Calculated properties

compound & symmetry & case & theory & result \\
\hline
Pb2SnS3 & Pmmn & +0.5% biaxial strain in the (001) plane & GGA-PBEsol & total energy per atom referenced to zero strain 0.560 meV/atom; direction-averaged in-plane stress σ$_{ip}$ (positive for tension) 0.772 GPa \\
SnGe2C3Si2 & P1 & +2.4% biaxial strain in the (001) plane & GGA-PBEsol & total energy per atom referenced to zero strain 11.82 meV/atom; direction-averaged in-plane stress σ$_{ip}$ (positive for tension) 5.448 GPa \\
HfTi$_3$CN$_3$ & P4/mmm & +4.5% uniaxial deformation along [110] & PET-OMat-S (machine-learned potential) & total energy per atom referenced to zero strain 24.25 meV/atom; uniaxial stress (+ tensile, − compressive) 16.70 GPa \\
SnGe3Se3Te & Amm2 & +2% biaxial strain in the (100) plane & LDA & total energy per atom referenced to zero strain 5.827 meV/atom; direction-averaged in-plane stress σ$_{ip}$ (positive for tension) 1.939 GPa \\
ilmenite SnCdO$_3$ & R$\bar{3}$ & uniaxially strained by +2% along [11$\bar{2}$0], zero transverse strain & r²SCAN & total energy per atom referenced to zero strain 4.359 meV/atom; uniaxial stress (+ tensile, − compressive) 5.303 GPa \\
WTeO$_6$ & P6/mmm & (11$\bar{2}$0) biaxial strain, ε = -1.2% & GGA-PBEsol & total energy per atom referenced to zero strain 6.616 meV/atom; direction-averaged in-plane stress σ$_{ip}$ (positive for tension) -5.739 GPa \\
C14 Os$_2$Y & P6$_3$/mmc & (0001) biaxial strain, ε = +2.4% & PET-OMAD-S (machine-learned potential) & total energy per atom referenced to zero strain 14.52 meV/atom; direction-averaged in-plane stress σ$_{ip}$ (positive for tension) 5.430 GPa \\
K2Cd2STeSe & Cm & +0.75% biaxial strain in the (001) plane & GGA-PBEsol & total energy per atom referenced to zero strain 0.230 meV/atom; direction-averaged in-plane stress σ$_{ip}$ (positive for tension) 0.238 GPa \\
hexagonal WSi$_2$ & P6$_2$22 & uniaxially strained by +2% along [0001], zero transverse strain & vdW-DF3-opt1 & total energy per atom referenced to zero strain 6.195 meV/atom; uniaxial stress (+ tensile, − compressive) 7.521 GPa \\
Ni$_3$Pt$_2$Fe$_2$ & Cmmm & +0.5% uniaxial deformation along [100] & EAM (force field) & total energy per atom referenced to zero strain 0.158 meV/atom; uniaxial stress (+ tensile, − compressive) 0.871 GPa \\
AuRbF$_6$ & R$\bar{3}$ & (0001) biaxial strain, ε = +1% & r²SCAN & total energy per atom referenced to zero strain -0.133 meV/atom; direction-averaged in-plane stress σ$_{ip}$ (positive for tension) 0.475 GPa \\
V$_2$Sr$_3$O$_8$ & C2 & (001) biaxial strain, ε = -0.8% & PET-OMAD-S+D3(BJ) (machine-learned potential) & total energy per atom referenced to zero strain 0.792 meV/atom; direction-averaged in-plane stress σ$_{ip}$ (positive for tension) -1.192 GPa \\
La2Pd4Al3Si & P-4m2 & +2.4% biaxial strain in the (100) plane, other dimensions held & rMS-RPBEl & total energy per atom referenced to zero strain 15.41 meV/atom; direction-averaged in-plane stress σ$_{ip}$ (positive for tension) 5.144 GPa \\
Ce$_2$O$_2$Cl$_5$ & Cmmm & (010) biaxial strain, ε = -1.5% & MS0 & total energy per atom referenced to zero strain 5.948 meV/atom; direction-averaged in-plane stress σ$_{ip}$ (positive for tension) -2.320 GPa \\
Pt$_6$Sr$_2$Si & C2/m & +1.5% uniaxial deformation along [100] & MACE-MPA-0 (machine-learned potential) & total energy per atom referenced to zero strain 1.692 meV/atom; uniaxial stress (+ tensile, − compressive) 1.888 GPa \\
InCuSe$_2$ & R$\bar{3}$m & +3% equibiaxial strain in (0001), other strain components zero & MACE-MPA-0 (machine-learned potential) & total energy per atom referenced to zero strain 16.65 meV/atom; direction-averaged in-plane stress σ$_{ip}$ (positive for tension) 3.993 GPa \\